Computed values

WC-type WN / WC / electronic density of states near the Fermi level (within about 0.4 eV) 0.513 states/eV per atom
AlRu₅Ti₄ [P4/mmm] / r²SCAN+SOC / electronic density of states near the Fermi level (within about 0.4 eV) 0.277 states/eV per atom
Bi₅S₇ [C2/m] / GGA-PBEsol / electronic density of states near the Fermi level (within about 0.4 eV) 0.305 states/eV per atom
GaY₂La₃Se₄ [Cm] / r2SCAN meta-GGA / electronic density of states near the Fermi level (within about 0.4 eV) 0.394 states/eV per atom
W2Pt6Cu3Ag [I4mm] / OFR2 / electronic density of states near the Fermi level (within about 0.4 eV) 0.634 states/eV per atom
MoSi₇C₈ [I4̄m2] / HSEsol / electronic density of states near the Fermi level (within about 0.4 eV) 0.021 states/eV per atom / spin polarisation in the vicinity of the Fermi level 64.95 % / largest on-site spin moment 1.152 μB
Sn₅Ge₉Si₂ [Cm], neutral missing Sn atom (v_{Sn}) (site 2 of 5), simulation box of 48 atoms / DFT-LDA / electronic density of states near the Fermi level (within about 0.4 eV) 0.173 states/eV per atom
Cr₄ZnCuS₈ [I4̄m2], neutral antisite Cu on the Cr sublattice (Cu_{Cr}), simulation box of 28 atoms / vdW-DF-cx / electronic density of states near the Fermi level (within about 0.4 eV) 0.419 states/eV per atom / spin polarisation in the vicinity of the Fermi level 65.50 % / total spin moment m_s of the cell 17.05 μB / largest on-site spin moment 2.751 μB
LaAg3Al [I4mm] / optB88-vdW / electronic density of states near the Fermi level (within about 0.4 eV) 0.727 states/eV per atom
Mo₂Ti₃Si₃ [Amm2], Sn-for-Si substitution (Sn_{Si}) (site 4 of 4), 16.7% Sn-doped / WC / electronic density of states near the Fermi level (within about 0.4 eV) 0.738 states/eV per atom
PtTaSe₃Te [Cm] / r²SCAN+D3(BJ) / electronic density of states near the Fermi level (within about 0.4 eV) 0.462 states/eV per atom
CrTa₂S₅Se [Cm], P-for-Se substitution (P_{Se}), 1 of 4 replaced / rVV10 (remark: doubtful) / electronic density of states near the Fermi level (within about 0.4 eV) 0.418 states/eV per atom / spin polarisation in the vicinity of the Fermi level -33.00 % / total spin moment m_s of the cell 2.992 μB / largest on-site spin moment 1.871 μB
Ir₃Ca₂Si [R3̄m], Ni-for-Si substitution (Ni_{Si}), 1 of 4 replaced / HSE06 hybrid DFT / electronic density of states near the Fermi level (within about 0.4 eV) 0.409 states/eV per atom
AlNiPdTi [F4̄3m], neutral antisite Ti on the Ni sublattice (Ti_{Ni}), simulation box of 32 atoms / GGA-PBEsol / electronic density of states near the Fermi level (within about 0.4 eV) 0.812 states/eV per atom / spin polarisation in the vicinity of the Fermi level -0.03 % / total spin moment m_s of the cell 0.842 μB / largest on-site spin moment 0.446 μB
In₂CuAu₇Sb₂ [C2/m], neutral antisite Au on the In sublattice (Au_{In}), simulation box of 24 atoms / HSE06 hybrid DFT / electronic density of states near the Fermi level (within about 0.4 eV) 0.335 states/eV per atom
Cu₃Ag [P4/mmm], neutral missing Cu atom (v_{Cu}) (next to 4 Ag and 8 Cu), simulation box of 32 atoms / DFT-LDA / electronic density of states near the Fermi level (within about 0.4 eV) 0.287 states/eV per atom